First-principles data

| Crystal | Symmetry | Functional | Remark | Energy of formation [eV/atom] |
|---|---|---|---|---|
| Al<sub>3</sub>AsGaPSb<sub>2</sub> | Pm | PET-MAD-S 1.6 (machine-learned potential) | - | -0.4 |
| ordered FeS<sub>0.5</sub>Se<sub>0.5</sub> | P2<sub>1</sub>/m | rVV10 | doubtful | -0.4 |
| BiSbSe<sub>2</sub>Te | R3m | PET-OMAD-S+D3(BJ) (machine-learned potential) | - | -0.2 |
| PtSe<sub>4</sub>Sn | P2/m | MACE-MPA-0 (machine-learned potential) | doubtful: it includes the strain energy of another functional's geometry | -0.4 |